First-principles data

At the r²SCAN level, TlHgAs3S6 (P21/c) shows a calculated band gap of 1.84 eV. At the r²SCAN level, ScNiSb2 (P4/nmm) shows a calculated band gap with spin-orbit coupling of 0.00 eV. At the HSE06 level, Sc5SiTe4 (I4/m) shows a sizes of the largest moments within atomic spheres (Sc) of 0.12 μB. At the r²SCAN shifted to the HSE06 gap level, Na2ReF7 (C2/c) shows a refractive index at 589 nm (at 13° from c) of 1.53, a refractive index at 589 nm (along b) of 1.55 and a refractive index at 589 nm (at 51° from a) of 1.55. At the r²SCAN+rVV10 level, P (P-3m1) shows a gap slope with pressure of -504 meV/GPa, a calculated gap slope with log volume of 8.82 eV, a calculated least direct gap slope with log volume of 1.51 eV and a hydrostatic bulk modulus of 17.5 GPa. Experiment gives P (black, Cmce) a bulk modulus of 30.4 GPa (298 K, isothermal). At the r²SCAN + SOC level, VRhGe (P4/nmm) shows a magnetic anisotropy constant of -0.31 MJ/m³ and a magnetic anisotropy energy of -0.083 meV per magnetic atom. According to r²SCAN+rVV10, C11H9ClN2 (P-1) has an elastic constant (C11) of 15.9 GPa, an elastic constant (C12) of 6.1 GPa, an elastic constant (C13) of 7.5 GPa, an elastic constant (C22) of 28.1 GPa, an elastic constant (C23) of 9.6 GPa and an elastic constant (C33) of 28.7 GPa. At the r²SCAN+rVV10 level, C5H4BrNO3 (Pna2_1) shows a mean Bader basin volume (C) of 9.3 Å³, a mean Bader basin volume (H) of 5.5 Å³, a mean Bader basin volume (O) of 15.0 Å³, a mean Bader basin volume (N) of 7.1 Å³ and a mean Bader basin volume (Br) of 34.3 Å³.